{"formula": "(0001) Ag₂Au₇ surface", "sg": "P3̄1m, no. 162", "case": "d_slab = 14.2 Å", "xc": "DFT (LDA)", "remark": "doubtful", "work function Φ [eV]": 5.24}